At the r²SCAN+U level, monoclinic Bi$_{16}$Ni$_7$TiO$_{48}$ [C2/m, no. 12] (remark: the magnetic order is undecided) shows a largest atom-resolved magnetic moment of 1.70 μ_B, a μ_0M_s of 0.03 T, a Fermi-level spin polarization magnitude of 1 % and a min(E$_{non}$-FM) − E$_{FM}$ of -12 meV per magnetic atom.
According to PBEsol, orthorhombic YAl [Cmcm, no. 63] (remark: the magnetic order is undecided) has a largest atom-resolved magnetic moment of 0.06 μ_B, a μ_0M_s of 0.04 T, a Fermi-level spin polarization magnitude of 22 % and a min(E$_{non}$-FM) − E$_{FM}$ of 1 meV per magnetic atom.
At the r²SCAN+rVV10 level, tetragonal Sr$_2$Eu$_2$In$_2$N [I4$_1$/amd, no. 141] shows a largest atom-resolved magnetic moment of 6.58 μ_B, a μ_0M_s of 0.00 T, a Fermi-level spin polarization magnitude of 0.00 % and a min(E$_{non}$-FM) − E$_{FM}$ of -16 meV per magnetic atom.
At the r²SCAN+rVV10 level, orthorhombic La$_5$Ge$_4$ [Pnma, no. 62] shows a largest atom-resolved magnetic moment of 0.13 μ_B, a μ_0M_s of 0.04 T and a Fermi-level spin polarization magnitude of 18 %.